Relaxed structures from a DFT study of CH3 adsorbed on Al-terminated γ-TiAl(110) precovered with 7.3 Br per nm²

They can include metastable forms and reference structures, such as a clean host or a free molecule. Learned potentials proposed many of the starting structures, and made any amorphous part.

A slab (Al48Br10CH3Ti36), relaxed in rev-vdW-DF2 with the first 48 atoms held:
98
Lattice="12.1905 0 0 -4.0635 11.2331 0 0 0 25" pbc="T T F"
Al 0 1.404 6
Al 4.064 1.404 6
Al 8.127 1.404 6
Al 0 4.212 6
Al 4.064 4.212 6
Al 8.127 4.212 6
Al 0 7.021 6
Al 4.064 7.021 6
Al 8.127 7.021 6
Al 0 9.829 6
Al 4.064 9.829 6
Al 8.127 9.829 6
Ti 2.032 0 7.404
Ti 6.095 0 7.404
Ti 10.159 0 7.404
Ti 2.032 2.808 7.404
Ti 6.095 2.808 7.404
Ti 10.159 2.808 7.404
Ti -2.032 5.617 7.404
Ti 2.032 5.617 7.404
Ti 6.095 5.617 7.404
Ti -2.032 8.425 7.404
Ti 2.032 8.425 7.404
Ti 6.095 8.425 7.404
Al 0 1.404 8.808
Al 4.064 1.404 8.808
Al 8.127 1.404 8.808
Al 0 4.212 8.808
Al 4.064 4.212 8.808
Al 8.127 4.212 8.808
Al 0 7.021 8.808
Al 4.064 7.021 8.808
Al 8.127 7.021 8.808
Al 0 9.829 8.808
Al 4.064 9.829 8.808
Al 8.127 9.829 8.808
Ti 2.032 0 10.212
Ti 6.095 0 10.212
Ti 10.159 0 10.212
Ti 2.032 2.808 10.212
Ti 6.095 2.808 10.212
Ti 10.159 2.808 10.212
Ti -2.032 5.617 10.212
Ti 2.032 5.617 10.212
Ti 6.095 5.617 10.212
Ti -2.032 8.425 10.212
Ti 2.032 8.425 10.212
Ti 6.095 8.425 10.212
Al 8.142 1.409 11.571
Al 8.123 4.231 11.567
Al 4.084 6.997 11.584
Al 8.08 7.047 11.562
Al 4.084 9.822 11.57
Al 8.113 9.884 11.647
Al 0.015 1.433 11.729
Al 4.055 1.36 11.707
Al 0.013 4.234 11.716
Al 4.054 4.166 11.653
Al -0.004 7.03 11.653
Al 0.008 9.796 11.736
Ti 6.18 2.782 12.928
Ti 6.059 5.614 12.935
Ti 10.027 5.713 12.943
Ti 10.123 0.025 12.984
Ti 10.058 2.889 13.027
Ti 2.129 5.639 12.986
Ti -2.225 8.429 13.016
Ti 2.212 8.386 13.034
Ti 6.053 8.447 12.969
Ti 2.139 11.182 13.008
Ti 2.063 2.801 13.13
Ti -2.019 11.189 13.109
Al 0.117 7.234 14.32
Al 8.14 1.429 14.428
Al 8.011 4.238 14.407
Al 7.924 7.03 14.383
Al 4.139 9.834 14.441
Al 4.462 7.035 14.65
Al 4.71 4.166 14.681
Al 11.347 1.406 14.839
Al 5.09 1.365 14.888
Al 1.188 9.771 15.121
Al 7.121 9.8 15.055
Al -1.384 4.097 15.224
Br -1.743 9.468 15.235
Br 1.7 1.348 15.331
Br 2.223 4.491 15.259
Br -0.562 6.096 16.474
Br 8.257 0.132 16.607
Br 7.908 5.461 16.605
Br 4.866 2.669 16.934
Br 4.232 7.012 16.988
C 7.502 9.586 16.994
Br 11.053 2.57 17.167
H 8.147 8.721 17.21
Br 1.034 9.575 17.431
H 7.967 10.477 17.444
H 6.535 9.416 17.494

A slab (Al48Br10CH3Ti36), relaxed in rev-vdW-DF2 with the first 48 atoms held:
98
Lattice="12.1905 0 0 -4.0635 11.2331 0 0 0 25" pbc="T T F"
Al 0 1.404 6
Al 4.064 1.404 6
Al 8.127 1.404 6
Al 0 4.212 6
Al 4.064 4.212 6
Al 8.127 4.212 6
Al 0 7.021 6
Al 4.064 7.021 6
Al 8.127 7.021 6
Al 0 9.829 6
Al 4.064 9.829 6
Al 8.127 9.829 6
Ti 2.032 0 7.404
Ti 6.095 0 7.404
Ti 10.159 0 7.404
Ti 2.032 2.808 7.404
Ti 6.095 2.808 7.404
Ti 10.159 2.808 7.404
Ti -2.032 5.617 7.404
Ti 2.032 5.617 7.404
Ti 6.095 5.617 7.404
Ti -2.032 8.425 7.404
Ti 2.032 8.425 7.404
Ti 6.095 8.425 7.404
Al 0 1.404 8.808
Al 4.064 1.404 8.808
Al 8.127 1.404 8.808
Al 0 4.212 8.808
Al 4.064 4.212 8.808
Al 8.127 4.212 8.808
Al 0 7.021 8.808
Al 4.064 7.021 8.808
Al 8.127 7.021 8.808
Al 0 9.829 8.808
Al 4.064 9.829 8.808
Al 8.127 9.829 8.808
Ti 2.032 0 10.212
Ti 6.095 0 10.212
Ti 10.159 0 10.212
Ti 2.032 2.808 10.212
Ti 6.095 2.808 10.212
Ti 10.159 2.808 10.212
Ti -2.032 5.617 10.212
Ti 2.032 5.617 10.212
Ti 6.095 5.617 10.212
Ti -2.032 8.425 10.212
Ti 2.032 8.425 10.212
Ti 6.095 8.425 10.212
Al 8.139 1.413 11.572
Al 4.056 4.164 11.64
Al 8.12 4.241 11.58
Al 4.085 7.006 11.572
Al 8.085 7.03 11.569
Al 4.079 9.83 11.567
Al 0.012 1.44 11.732
Al 4.059 1.357 11.693
Al 0.011 4.23 11.739
Al -0.007 7.01 11.673
Al 0.016 9.787 11.727
Al 8.116 9.882 11.652
Ti 6.169 2.785 12.934
Ti 6.048 5.62 12.949
Ti 6.038 8.462 12.94
Ti 10.122 0.046 12.991
Ti 2.168 5.635 13.002
Ti 10.018 5.672 13.031
Ti -2.202 8.404 12.993
Ti 2.23 8.383 13.039
Ti 2.132 11.186 13.007
Ti 2.076 2.796 13.115
Ti 10.025 2.891 13.06
Ti -2 11.173 13.077
Al 7.911 7.053 14.277
Al 0.162 7.232 14.331
Al 8.121 1.429 14.432
Al 7.911 4.276 14.425
Al 4.134 9.85 14.436
Al 4.367 7.052 14.603
Al 4.663 4.173 14.684
Al 11.372 1.408 14.848
Al 5.067 1.362 14.885
Al 7.137 9.804 15.029
Al 1.2 9.77 15.122
Br -1.711 9.437 15.213
Br 1.787 1.315 15.276
Br 2.171 4.47 15.263
Al 10.403 3.983 15.521
Br -0.675 6.068 16.414
Br 8.269 0.142 16.616
Br 4.825 2.646 16.935
Br 8.313 4.37 16.928
Br 4.426 6.815 16.956
C 7.538 9.525 16.956
H 8.132 8.616 17.14
Br -0.861 2.379 17.213
Br 1.087 9.502 17.426
H 8.065 10.375 17.417
H 6.572 9.402 17.472

A slab (Al48Br10CH3Ti36), relaxed in rev-vdW-DF2 with the first 48 atoms held:
98
Lattice="12.1905 0 0 -4.0635 11.2331 0 0 0 25" pbc="T T F"
Al 0 1.404 6
Al 4.064 1.404 6
Al 8.127 1.404 6
Al 0 4.212 6
Al 4.064 4.212 6
Al 8.127 4.212 6
Al 0 7.021 6
Al 4.064 7.021 6
Al 8.127 7.021 6
Al 0 9.829 6
Al 4.064 9.829 6
Al 8.127 9.829 6
Ti 2.032 0 7.404
Ti 6.095 0 7.404
Ti 10.159 0 7.404
Ti 2.032 2.808 7.404
Ti 6.095 2.808 7.404
Ti 10.159 2.808 7.404
Ti -2.032 5.617 7.404
Ti 2.032 5.617 7.404
Ti 6.095 5.617 7.404
Ti -2.032 8.425 7.404
Ti 2.032 8.425 7.404
Ti 6.095 8.425 7.404
Al 0 1.404 8.808
Al 4.064 1.404 8.808
Al 8.127 1.404 8.808
Al 0 4.212 8.808
Al 4.064 4.212 8.808
Al 8.127 4.212 8.808
Al 0 7.021 8.808
Al 4.064 7.021 8.808
Al 8.127 7.021 8.808
Al 0 9.829 8.808
Al 4.064 9.829 8.808
Al 8.127 9.829 8.808
Ti 2.032 0 10.212
Ti 6.095 0 10.212
Ti 10.159 0 10.212
Ti 2.032 2.808 10.212
Ti 6.095 2.808 10.212
Ti 10.159 2.808 10.212
Ti -2.032 5.617 10.212
Ti 2.032 5.617 10.212
Ti 6.095 5.617 10.212
Ti -2.032 8.425 10.212
Ti 2.032 8.425 10.212
Ti 6.095 8.425 10.212
Al 8.142 1.409 11.572
Al 8.123 4.231 11.566
Al 4.084 6.997 11.584
Al 8.08 7.047 11.563
Al 4.084 9.822 11.57
Al 8.113 9.883 11.648
Al 0.016 1.434 11.729
Al 4.055 1.36 11.706
Al 0.014 4.234 11.716
Al 4.054 4.165 11.652
Al -0.004 7.03 11.653
Al 0.008 9.796 11.736
Ti 6.18 2.781 12.928
Ti 6.059 5.614 12.934
Ti 10.027 5.713 12.943
Ti 10.123 0.025 12.984
Ti 10.058 2.89 13.027
Ti 2.13 5.639 12.986
Ti -2.224 8.429 13.016
Ti 2.21 8.385 13.032
Ti 6.053 8.447 12.969
Ti 2.138 11.181 13.008
Ti 2.063 2.802 13.13
Ti -2.019 11.19 13.109
Al 0.117 7.231 14.32
Al 8.14 1.429 14.428
Al 8.01 4.238 14.406
Al 7.924 7.029 14.383
Al 4.139 9.833 14.441
Al 4.708 4.165 14.678
Al 4.464 7.033 14.65
Al 11.349 1.406 14.839
Al 5.091 1.365 14.888
Al 1.186 9.77 15.12
Al 7.124 9.798 15.053
Al -1.387 4.097 15.226
Br -1.744 9.47 15.235
Br 1.702 1.35 15.331
Br 2.222 4.492 15.26
Br -0.564 6.095 16.476
Br 8.258 0.132 16.607
Br 7.906 5.458 16.605
Br 4.865 2.668 16.934
Br 4.229 7.012 16.989
C 7.501 9.588 16.993
Br 11.054 2.567 17.168
H 8.155 8.73 17.213
Br 1.034 9.578 17.431
H 7.954 10.484 17.444
H 6.533 9.409 17.49

A slab (Al48Br10CH3Ti36), relaxed in rev-vdW-DF2 with the first 48 atoms held:
98
Lattice="12.1905 0 0 -4.0635 11.2331 0 0 0 25" pbc="T T F"
Al 0 1.404 6
Al 4.064 1.404 6
Al 8.127 1.404 6
Al 0 4.212 6
Al 4.064 4.212 6
Al 8.127 4.212 6
Al 0 7.021 6
Al 4.064 7.021 6
Al 8.127 7.021 6
Al 0 9.829 6
Al 4.064 9.829 6
Al 8.127 9.829 6
Ti 2.032 0 7.404
Ti 6.095 0 7.404
Ti 10.159 0 7.404
Ti 2.032 2.808 7.404
Ti 6.095 2.808 7.404
Ti 10.159 2.808 7.404
Ti -2.032 5.617 7.404
Ti 2.032 5.617 7.404
Ti 6.095 5.617 7.404
Ti -2.032 8.425 7.404
Ti 2.032 8.425 7.404
Ti 6.095 8.425 7.404
Al 0 1.404 8.808
Al 4.064 1.404 8.808
Al 8.127 1.404 8.808
Al 0 4.212 8.808
Al 4.064 4.212 8.808
Al 8.127 4.212 8.808
Al 0 7.021 8.808
Al 4.064 7.021 8.808
Al 8.127 7.021 8.808
Al 0 9.829 8.808
Al 4.064 9.829 8.808
Al 8.127 9.829 8.808
Ti 2.032 0 10.212
Ti 6.095 0 10.212
Ti 10.159 0 10.212
Ti 2.032 2.808 10.212
Ti 6.095 2.808 10.212
Ti 10.159 2.808 10.212
Ti -2.032 5.617 10.212
Ti 2.032 5.617 10.212
Ti 6.095 5.617 10.212
Ti -2.032 8.425 10.212
Ti 2.032 8.425 10.212
Ti 6.095 8.425 10.212
Al 8.142 1.409 11.572
Al 8.123 4.231 11.566
Al 4.085 6.997 11.584
Al 8.079 7.046 11.562
Al 4.084 9.822 11.57
Al 8.112 9.884 11.647
Al 0.015 1.433 11.728
Al 4.055 1.36 11.707
Al 0.014 4.234 11.716
Al 4.053 4.165 11.654
Al -0.004 7.03 11.653
Al 0.008 9.796 11.736
Ti 6.18 2.781 12.929
Ti 6.06 5.614 12.934
Ti 10.027 5.713 12.943
Ti 10.123 0.026 12.984
Ti 10.059 2.89 13.026
Ti 2.129 5.639 12.987
Ti -2.226 8.428 13.014
Ti 2.214 8.386 13.033
Ti 6.055 8.447 12.969
Ti 2.138 11.182 13.009
Ti 2.061 2.8 13.13
Ti -2.019 11.188 13.109
Al 0.117 7.238 14.32
Al 8.142 1.43 14.428
Al 8.013 4.238 14.407
Al 7.922 7.029 14.383
Al 4.141 9.834 14.441
Al 4.457 7.035 14.645
Al 4.708 4.165 14.68
Al 11.349 1.407 14.838
Al 5.094 1.365 14.893
Al 1.191 9.772 15.124
Al 7.124 9.8 15.054
Al -1.38 4.099 15.221
Br -1.738 9.464 15.234
Br 1.703 1.345 15.333
Br 2.221 4.489 15.26
Br -0.562 6.098 16.473
Br 8.256 0.14 16.608
Br 7.908 5.459 16.605
Br 4.865 2.67 16.936
Br 4.233 7.007 16.984
C 7.513 9.597 16.992
Br 11.057 2.571 17.165
H 8.126 8.71 17.215
Br 1.037 9.574 17.434
H 8.014 10.475 17.429
H 6.543 9.467 17.5

A slab (Al48Br10CH3Ti36), relaxed in rev-vdW-DF2 with the first 48 atoms held:
98
Lattice="12.1905 0 0 -4.0635 11.2331 0 0 0 25" pbc="T T F"
Al 0 1.404 6
Al 4.064 1.404 6
Al 8.127 1.404 6
Al 0 4.212 6
Al 4.064 4.212 6
Al 8.127 4.212 6
Al 0 7.021 6
Al 4.064 7.021 6
Al 8.127 7.021 6
Al 0 9.829 6
Al 4.064 9.829 6
Al 8.127 9.829 6
Ti 2.032 0 7.404
Ti 6.095 0 7.404
Ti 10.159 0 7.404
Ti 2.032 2.808 7.404
Ti 6.095 2.808 7.404
Ti 10.159 2.808 7.404
Ti -2.032 5.617 7.404
Ti 2.032 5.617 7.404
Ti 6.095 5.617 7.404
Ti -2.032 8.425 7.404
Ti 2.032 8.425 7.404
Ti 6.095 8.425 7.404
Al 0 1.404 8.808
Al 4.064 1.404 8.808
Al 8.127 1.404 8.808
Al 0 4.212 8.808
Al 4.064 4.212 8.808
Al 8.127 4.212 8.808
Al 0 7.021 8.808
Al 4.064 7.021 8.808
Al 8.127 7.021 8.808
Al 0 9.829 8.808
Al 4.064 9.829 8.808
Al 8.127 9.829 8.808
Ti 2.032 0 10.212
Ti 6.095 0 10.212
Ti 10.159 0 10.212
Ti 2.032 2.808 10.212
Ti 6.095 2.808 10.212
Ti 10.159 2.808 10.212
Ti -2.032 5.617 10.212
Ti 2.032 5.617 10.212
Ti 6.095 5.617 10.212
Ti -2.032 8.425 10.212
Ti 2.032 8.425 10.212
Ti 6.095 8.425 10.212
Al -0.009 1.372 11.617
Al -0.002 4.185 11.582
Al 0.009 7.032 11.559
Al 4.052 7.005 11.633
Al 8.123 7.014 11.621
Al 4.069 9.833 11.616
Al -0.001 9.88 11.583
Al 4.085 1.439 11.682
Al 8.12 1.403 11.663
Al 4.08 4.218 11.698
Al 8.12 4.196 11.677
Al 8.11 9.817 11.667
Ti -1.944 5.618 12.896
Ti -2.014 8.438 12.896
Ti 1.966 8.467 12.924
Ti 2.042 0.024 13.023
Ti 6.113 0.029 13.04
Ti 10.15 2.748 13.011
Ti 2.02 2.815 13.01
Ti 1.929 5.621 12.984
Ti 6.12 2.816 13.116
Ti 6.136 5.637 13.099
Ti 6.065 8.356 13.064
Ti 6.066 11.17 13.081
Al 0.051 1.357 14.417
Al -0.045 4.229 14.401
Al -0.024 7.015 14.366
Al 3.84 6.952 14.409
Al 8.427 7.079 14.402
Al 3.937 9.751 14.441
Al -0.069 9.886 14.384
Al 8.812 4.263 14.757
H 6.603 8.723 14.897
C 5.985 9.711 14.869
H 6.717 10.599 14.865
Al 8.895 1.473 15.008
Al -2.988 9.838 15.01
Al 3.019 1.374 15.078
Al 2.905 4.289 15.074
Br 6.125 1.242 15.268
Br 6.177 4.434 15.305
H 5.744 9.745 15.948
Br -0.086 2.853 16.53
Br 3.561 8.324 16.526
Br -0.101 8.409 16.468
Br 8.955 5.818 16.692
Br 8.478 9.696 17.196
Br 3.292 0.944 17.333
Br 8.971 0.971 17.282
Br 3.195 4.74 17.319

A slab (Al48Br10Ti36), relaxed in rev-vdW-DF2 with the first 48 atoms held:
94
Lattice="12.1905 0 0 -4.0635 11.2331 0 0 0 25" pbc="T T F"
Al 0 1.404 6
Al 4.064 1.404 6
Al 8.127 1.404 6
Al 0 4.212 6
Al 4.064 4.212 6
Al 8.127 4.212 6
Al 0 7.021 6
Al 4.064 7.021 6
Al 8.127 7.021 6
Al 0 9.829 6
Al 4.064 9.829 6
Al 8.127 9.829 6
Ti 2.032 0 7.404
Ti 6.095 0 7.404
Ti 10.159 0 7.404
Ti 2.032 2.808 7.404
Ti 6.095 2.808 7.404
Ti 10.159 2.808 7.404
Ti -2.032 5.617 7.404
Ti 2.032 5.617 7.404
Ti 6.095 5.617 7.404
Ti -2.032 8.425 7.404
Ti 2.032 8.425 7.404
Ti 6.095 8.425 7.404
Al 0 1.404 8.808
Al 4.064 1.404 8.808
Al 8.127 1.404 8.808
Al 0 4.212 8.808
Al 4.064 4.212 8.808
Al 8.127 4.212 8.808
Al 0 7.021 8.808
Al 4.064 7.021 8.808
Al 8.127 7.021 8.808
Al 0 9.829 8.808
Al 4.064 9.829 8.808
Al 8.127 9.829 8.808
Ti 2.032 0 10.212
Ti 6.095 0 10.212
Ti 10.159 0 10.212
Ti 2.032 2.808 10.212
Ti 6.095 2.808 10.212
Ti 10.159 2.808 10.212
Ti -2.032 5.617 10.212
Ti 2.032 5.617 10.212
Ti 6.095 5.617 10.212
Ti -2.032 8.425 10.212
Ti 2.032 8.425 10.212
Ti 6.095 8.425 10.212
Al 8.141 1.413 11.571
Al 4.055 4.168 11.649
Al 8.13 4.23 11.572
Al 0.003 7.022 11.638
Al 4.074 6.998 11.587
Al 8.1 7.056 11.573
Al 4.075 9.826 11.576
Al 0.02 1.435 11.712
Al 4.049 1.37 11.7
Al 0.013 4.23 11.704
Al -0.003 9.813 11.715
Al 8.118 9.867 11.669
Ti 6.178 2.782 12.934
Ti 6.054 5.605 12.931
Ti 10.055 5.709 12.944
Ti 10.121 0.053 12.972
Ti 10.077 2.882 13.043
Ti 2.118 5.639 12.974
Ti -2.135 8.427 13.045
Ti 2.153 8.39 13.014
Ti 6.041 8.417 12.972
Ti 2.114 11.198 13.004
Ti 2.058 2.813 13.118
Ti -2.043 11.208 13.11
Al 0.111 7.168 14.325
Al 8.14 1.425 14.429
Al 8.03 4.23 14.406
Al 7.909 7.007 14.371
Al 4.128 9.82 14.42
Al 7.593 9.819 14.534
Al 4.415 7.022 14.624
Al 4.706 4.163 14.674
Al 11.438 1.403 14.828
Al 5.099 1.374 14.905
Al 1.164 9.768 15.077
Al -1.328 4.084 15.225
Br 1.826 1.386 15.325
Br 2.232 4.515 15.258
Br -2.221 9.439 15.425
Br -0.544 6.053 16.524
Br 8.285 0.029 16.576
Br 7.906 5.545 16.583
Br 4.901 2.672 16.955
Br 4.17 7.088 16.963
Br 11.11 2.505 17.161
Br 0.762 9.652 17.358
